Simulation summary

the Ge–O bond-breaking reaction in the etching of GeO2 by aqueous HF2⁻ with NH4⁺, modeled by the Ge(OH)3-OGe(OH)3 cluster (1 M pre-complexed etchant, +3 explicit H2O, associative route) was studied in PBE0-D3(BJ)/SMD//B3LYP-D4 (remark: this method missed its lab check), where its Gibbs energy barrier at 25 °C (largest rise from the reactants or any minimum reached first) equals 22.0 kJ/mol and its log10 of the Eyring rate per bond in s⁻¹ (25 °C, 1 mol/L of preassociated etchant) equals 8.9.
Within PBE0-D3(BJ)/SMD//B3LYP-D4, the aqueous cleavage of the Si-C bond of Si(OH)3-CH2SiH3 (a cluster model of SiC or SiCO) by water (1 further explicit water, in pure water, direct path with no adduct) (remark: this method missed its lab check) is found to have a Gibbs energy barrier at 25 °C (largest rise from the reactants or any minimum reached first) of 187.8 kJ/mol and a log10 of the Eyring rate per bond in s⁻¹ (25 °C, in pure water) of -20.1.
Within LC-ωPBE-D3(BJ)/SMD//B3LYP-D4, HF2⁻-induced splitting of the Ti–N bond in the oxidized titanium nitride surface model Ti(OH)3-NH2 under aqueous conditions (3 additional explicit waters, etchant concentration 1 mol/L, via initial coordination of the entering group to the metal) (remark: this method missed its lab check; the metal has fewer neighbors than in many solids, so may react far more easily than its film; the metal may hold too few waters; ωB97M-V's barriers on metals are below measured ones) is found to have a Gibbs energy barrier at 25 °C (largest rise from the reactants or any minimum reached first) of 26.8 kJ/mol and a log10 of the Eyring rate per bond in s⁻¹ (25 °C, 1 mol/L of etchant) of 8.1.
Within ωB97M-V/C-PCM//B3LYP-D4, the aqueous cleavage of the Si-Ge bond of Si(OSiH3)(GeH3)2-GeH3 (a cluster model of SiGe under its native oxide) by HF (with 3 extra explicit water molecules and 1 M etchant, via an associative route other than the lowest route identified) (remark: this method missed its lab check; ωB97M-V's barriers for Ge and SiGe are far above those from measured etch rates) is found to have a Gibbs energy barrier at 25 °C (largest rise from the reactants or any minimum reached first) of 97.7 kJ/mol.
the aqueous cleavage of the Si-Si bond of SiH2-SiH2 in the ring SiH2(SiH2)3 (a cluster model of amorphous silicon) by HF (with 3 extra explicit water molecules and 1 M etchant, via an associative route other than the lowest route identified) was studied in LC-ωPBE-D3(BJ)/SMD//B3LYP-D4 (remark: this method missed its lab check), where its Gibbs energy barrier at 25 °C (largest rise from the reactants or any minimum reached first) equals 97.2 kJ/mol.
Within r2SCAN-D4/SMD//B3LYP-D4, Si–O scission by OH⁻(aq) at the SiF2-O linkage of the ring cluster SiF2O(SiH2O)2 representing strained SiO2 (with 3 extra explicit water molecules and 1 M etchant, via an associative route) (remark: this method missed its lab check) is found to have a Gibbs energy barrier at 25 °C (largest rise from the reactants or any minimum reached first) of 28.6 kJ/mol and a log10 of the Eyring rate per bond in s⁻¹ (25 °C, 1 mol/L of etchant) of 7.8.
Within ωB97M-V/C-PCM//B3LYP-D4, the aqueous cleavage of the Si-O bond of Si(OSiH3)2(SiH3)-OSiH3 (a cluster model of silicon's native oxide) by water (helped by H3PO4) (with 3 extra water molecules treated explicitly, 1 mol L⁻¹ etchant, direct pathway involving no adduct) (remark: this method missed its lab check) is found to have a Gibbs energy barrier at 25 °C (largest rise from the reactants or any minimum reached first) of 103.9 kJ/mol and a log10 of the Eyring rate per bond in s⁻¹ (25 °C, 1 mol/L of etchant) of -5.4.
Within r2SCAN-D4/SMD//B3LYP-D4, In–As bond cleavage in InCl2(H2O)-AsH2 (a cluster model of InAs) by HF in aqueous solution (3 additional explicit waters, etchant concentration 1 mol/L, via initial coordination of the entering group to the metal) (remark: this method missed its lab check; the metal has fewer neighbors than in many solids, so may react far more easily than its film; the metal may hold too few waters; ωB97M-V's barriers on metals are below measured ones) is found to have a Gibbs energy barrier at 25 °C (largest rise from the reactants or any minimum reached first) of 55.7 kJ/mol and a log10 of the Eyring rate per bond in s⁻¹ (25 °C, 1 mol/L of etchant) of 3.0.
the aqueous cleavage of the Si-C bond of Si(OH)2F-CH2SiH3 (a cluster model of SiC or SiCO) by F⁻ (3 further explicit waters, etchant at 1 mol/L, associative path) was studied in r2SCAN-D4/SMD//B3LYP-D4 (remark: this method missed its lab check), where its Gibbs energy barrier at 25 °C (largest rise from the reactants or any minimum reached first) equals 130.6 kJ/mol and its log10 of the Eyring rate per bond in s⁻¹ (25 °C, 1 mol/L of etchant) equals -10.1.
Si–N bond cleavage in Si(NH2)3-NHSi(CH3)3 (a cluster model of SiCN) by H3PO4 in aqueous solution (with 3 extra explicit water molecules and 1 M etchant, via an associative route other than the lowest route identified) was studied in PBE0-D3(BJ)/SMD//B3LYP-D4 (remark: this method missed its lab check; ωB97M-V's Si-N barriers are far below those from measured etch rates), where its Gibbs energy barrier at 25 °C (largest rise from the reactants or any minimum reached first) equals 51.3 kJ/mol.
Within r2SCAN-D4/SMD//B3LYP-D4, the aqueous cleavage of the Si-Br bond of Si(SiH3)3-Br (a cluster model of silicon after a halogen's etch) by HF (2 further explicit waters, etchant at 1 mol/L, associative path) (remark: this method missed its lab check) is found to have a Gibbs energy barrier at 25 °C (largest rise from the reactants or any minimum reached first) of 45.9 kJ/mol and a log10 of the Eyring rate per bond in s⁻¹ (25 °C, 1 mol/L of etchant) of 4.8.
Within r2SCAN-D4/SMD//B3LYP-D4, Si-Si bond scission (Si cluster model: SiH2(SiH3)-SiH3, etchant: HF + H3O⁺, solvent: water) (reactants plus 3 explicit H2O, preformed etchant complex conc. 1 M, direct non-adduct route) (remark: this method missed its lab check) is found to have a Gibbs energy barrier at 25 °C (largest rise from the reactants or any minimum reached first) of 138.8 kJ/mol and a log10 of the Eyring rate per bond in s⁻¹ (25 °C, 1 mol/L of preassociated etchant) of -11.5.
Within ωB97M-V/C-PCM//B3LYP-D4, the aqueous oxidation of the Si-Si bond of SiH(OH)-Si on an edge of a ten-atom cage cut from silicon and capped with H, as on a (100) face (a cluster model of silicon) by HO2⁻ (3 further explicit waters, etchant at 1 mol/L, multistep oxidation) (remark: this method missed its lab check) is found to have a Gibbs energy barrier at 25 °C (largest rise from the reactants or any minimum reached first) of 36.3 kJ/mol and a log10 of the Eyring rate per bond in s⁻¹ (25 °C, 1 mol/L of etchant) of 6.4.
Within LC-ωPBE-D3(BJ)/SMD//B3LYP-D4, the aqueous reaction Si(OH)3-OH + H3O⁺ (acid hydrolysis of the Si-O bond) (with 3 extra explicit water molecules and 1 M etchant, via an associative route other than the lowest route identified) (remark: this method missed its lab check; probably too high, as the hydronium must stay beside the bond) is found to have a Gibbs energy barrier at 25 °C (largest rise from the reactants or any minimum reached first) of 74.8 kJ/mol.
Si–N bond cleavage in Si(NH2)3-NHCH3 (a cluster model of SiCN) by HF in aqueous solution (with 3 extra explicit water molecules and 1 M etchant, via an associative route) was studied in LC-ωPBE-D3(BJ)/SMD//B3LYP-D4 (remark: this method missed its lab check; ωB97M-V's Si-N barriers are far below those from measured etch rates), where its Gibbs energy barrier at 25 °C (largest rise from the reactants or any minimum reached first) equals 31.3 kJ/mol and its log10 of the Eyring rate per bond in s⁻¹ (25 °C, 1 mol/L of etchant) equals 7.3.
the aqueous cleavage of the B-F bond of [B(OH)3-F]⁻ by water (3 further explicit waters, in pure water, dissociative path) was studied in r2SCAN-D4/SMD//B3LYP-D4 (remark: this method missed its lab check), where its Gibbs energy barrier at 25 °C (largest rise from the reactants or any minimum reached first) equals 38.4 kJ/mol and its log10 of the Eyring rate per bond in s⁻¹ (25 °C, in pure water) equals 6.1.
the Si-N cleavage reaction in the SiN_x wet etch by aqueous NH3 (model cluster Si(OH)3-N(SiH3)2) (with 3 extra explicit water molecules and 1 M etchant, via an associative route) was studied in ωB97M-V/SMD//B3LYP-D4 (remark: this method missed its lab check; ωB97M-V's Si-N barriers are far below those from measured etch rates), where its Gibbs energy barrier at 25 °C (largest rise from the reactants or any minimum reached first) equals 112.0 kJ/mol, its log10 of the Eyring rate per bond in s⁻¹ (25 °C, 1 mol/L of etchant) equals -6.8 and its log10 of the second-order Eyring rate constant per bond in L mol⁻¹ s⁻¹ (25 °C, dilute limit) equals -6.8.
Within PBE0-D3(BJ)/SMD//B3LYP-D4, the oxidation of the Ge–Sn bond in the GeSn cluster model GeH3-SnH3 by HO2⁻ in water (explicit solvation by 3 extra H2O, etchant conc. 1 M, nonconcerted oxidation, alternate mechanism to the lowest found) (remark: this method missed its lab check) is found to have a Gibbs energy barrier at 25 °C (largest rise from the reactants or any minimum reached first) of 101.9 kJ/mol.
In–As bond cleavage in In(OH)2(H2O)-AsH2 (a cluster model of InAs) by HBr in aqueous solution (via initial addition of the incoming ligand to the metal, 1 M etchant as a preformed complex, 3 added explicit waters) was studied in r2SCAN-D4/SMD//B3LYP-D4 (remark: this method missed its lab check; the metal has fewer neighbors than in many solids, so may react far more easily than its film; the metal may hold too few waters; ωB97M-V's barriers on metals are below measured ones), where its Gibbs energy barrier at 25 °C (largest rise from the reactants or any minimum reached first) equals 90.3 kJ/mol and its log10 of the Eyring rate per bond in s⁻¹ (25 °C, 1 mol/L of preassociated etchant) equals -3.0.
Within LC-ωPBE-D3(BJ)/SMD//B3LYP-D4, HF2⁻-induced Si–N scission of Si(OSiH3)(NH2)2-NHSiH3 (SiON cluster model) in water (with 3 extra explicit water molecules and 1 M etchant, via an associative route) (remark: this method missed its lab check; probably overstates the barrier, as another protonated group would leave first; ωB97M-V's Si-N barriers are far below those from measured etch rates) is found to have a Gibbs energy barrier at 25 °C (largest rise from the reactants or any minimum reached first) of 81.8 kJ/mol and a log10 of the Eyring rate per bond in s⁻¹ (25 °C, 1 mol/L of etchant) of -1.5.
Within ωB97M-V/C-PCM//B3LYP-D4, the aqueous cleavage of the Ge-F bond of Ge(OH)3-F by OH⁻ (3 further explicit waters, etchant at 1 mol/L, associative path) (remark: this method missed its lab check) is found to have a Gibbs energy barrier at 25 °C (largest rise from the reactants or any minimum reached first) of 21.7 kJ/mol and a log10 of the Eyring rate per bond in s⁻¹ (25 °C, 1 mol/L of etchant) of 9.0.
Within ωB97M-V/C-PCM//B3LYP-D4, the reaction Si(OH)3-SiH3 + HF (Si-Si cleavage, aqueous, Si cluster model) (with 2 extra explicit water molecules and 1 M etchant, via an associative route) (remark: this method missed its lab check) is found to have a Gibbs energy barrier at 25 °C (largest rise from the reactants or any minimum reached first) of 96.6 kJ/mol and a log10 of the Eyring rate per bond in s⁻¹ (25 °C, 1 mol/L of etchant) of -4.1.
Within PBE0-D3(BJ)/SMD//B3LYP-D4, the aqueous cleavage of the Si-N bond of Si(NH2)2-NH in the ring Si(NH2)2NH(SiH2NH) (a cluster model of silicon nitride) by water (alternative associative route rather than the lowest found, in neat water with 3 additional explicit waters) (remark: this method missed its lab check; ωB97M-V's Si-N barriers are far below those from measured etch rates) is found to have a Gibbs energy barrier at 25 °C (largest rise from the reactants or any minimum reached first) of 62.0 kJ/mol.
water attack that cleaves the Hf–N bond of the oxidized hafnium nitride surface model Hf(OH)3-NHHf(OH)3 in an aqueous medium (microsolvated by 3 additional waters, hydrolysis in pure water) was studied in PBE0-D3(BJ)/SMD//B3LYP-D4 (remark: this method missed its lab check; the metal has fewer neighbors than in many solids, so may react far more easily than its film; the metal may hold too few waters; ωB97M-V's barriers on metals are below measured ones; forms with a further bridge, which can be much lower, were left out), where its Gibbs energy barrier at 25 °C (largest rise from the reactants or any minimum reached first) equals 45.9 kJ/mol and its log10 of the Eyring rate per bond in s⁻¹ (25 °C, in pure water) equals 4.8.
Within r2SCAN-D4/SMD//B3LYP-D4, the aqueous reaction Si(OH)2F-OH + HF2⁻ (Si–O bond scission) (with 3 extra explicit water molecules and 1 M etchant, via an associative route) (remark: this method missed its lab check) is found to have a Gibbs energy barrier at 25 °C (largest rise from the reactants or any minimum reached first) of 27.6 kJ/mol and a log10 of the Eyring rate per bond in s⁻¹ (25 °C, 1 mol/L of etchant) of 8.0.
the aqueous cleavage of the Si-Si bond of SiH(GeH3)2-SiH3 (a cluster model of SiGe) by F⁻ (3 further explicit waters, etchant at 1 mol/L, associative path) was studied in LC-ωPBE-D3(BJ)/SMD//B3LYP-D4 (remark: this method missed its lab check), where its Gibbs energy barrier at 25 °C (largest rise from the reactants or any minimum reached first) equals 132.6 kJ/mol and its log10 of the Eyring rate per bond in s⁻¹ (25 °C, 1 mol/L of etchant) equals -10.4.
Si–Si bond rupture in aqueous medium with OH⁻ as the etching species (silicon represented by the cluster SiH2(OH)–SiH(SiH3)2) (with 3 extra water molecules treated explicitly, 1 mol L⁻¹ etchant, direct pathway involving no adduct) was studied in ωB97M-V/SMD//B3LYP-D4 (remark: this method missed its lab check), where its Gibbs energy barrier at 25 °C (largest rise from the reactants or any minimum reached first) equals 71.0 kJ/mol, its log10 of the Eyring rate per bond in s⁻¹ (25 °C, 1 mol/L of etchant) equals 0.4 and its log10 of the second-order Eyring rate constant per bond in L mol⁻¹ s⁻¹ (25 °C, dilute limit) equals 3.2.
Within ωB97M-V/C-PCM//B3LYP-D4, hydrolysis of the In–P bond in the InP cluster model In(OH)2(H2O)-PH2 by H2O in aqueous solution (microsolvated by 2 additional waters, hydrolysis in pure water) (remark: this method missed its lab check; the metal has fewer neighbors than in many solids, so may react far more easily than its film; the metal may hold too few waters; ωB97M-V's barriers on metals are below measured ones) is found to have a Gibbs energy barrier at 25 °C (largest rise from the reactants or any minimum reached first) of 98.3 kJ/mol and a log10 of the Eyring rate per bond in s⁻¹ (25 °C, in pure water) of -4.4.
Within r2SCAN-D4/SMD//B3LYP-D4, the reaction of the SiO2 model cluster Si(OH)3-OSi(OH)3 with two molecules of HF in water that breaks the Si–O bond (1 M pre-complexed etchant, +3 explicit H2O, associative route, alternative to the lowest route found) (remark: this method missed its lab check) is found to have a Gibbs energy barrier at 25 °C (largest rise from the reactants or any minimum reached first) of 43.4 kJ/mol.
Within ωB97M-V/C-PCM//B3LYP-D4, the splitting of the Si-H bond of the SiGe model compound Si(GeH3)3-H by the F⁻ anion in water (with 3 extra explicit water molecules and 1 M etchant, via an associative route) (remark: this method missed its lab check) is found to have a Gibbs energy barrier at 25 °C (largest rise from the reactants or any minimum reached first) of 124.8 kJ/mol and a log10 of the Eyring rate per bond in s⁻¹ (25 °C, 1 mol/L of etchant) of -9.1.
Within ωB97M-V/SMD//B3LYP-D4, the W–O bond-breaking reaction of the WO3 model cluster WO2(OH)-OWO2OH with HO2⁻ (O–O bond retained) in water (3 additional explicit waters, etchant concentration 1 mol/L, via initial coordination of the entering group to the metal) (remark: this method missed its lab check; rough, as its top isn't a saddle; the metal has fewer neighbors than in many solids, so may react far more easily than its film; the metal may hold too few waters; ωB97M-V's barriers on metals are below measured ones; forms with a further bridge, which can be much lower, were left out) is found to have a Gibbs energy barrier at 25 °C (largest rise from the reactants or any minimum reached first) of 26.7 kJ/mol and a log10 of the Eyring rate per bond in s⁻¹ (25 °C, 1 mol/L of etchant) of 8.1.
the oxidative attack of H2O2 on the Si–Si bond of the SiGe model cluster SiH(GeH3)(SiH3)-SiH3 in aqueous solution (extra explicit H2O: 3, etchant: 1 M, path: alternative to the lowest found, mechanism: one-step oxidation) was studied in ωB97M-V/C-PCM//B3LYP-D4 (remark: this method missed its lab check), where its Gibbs energy barrier at 25 °C (largest rise from the reactants or any minimum reached first) equals 152.8 kJ/mol.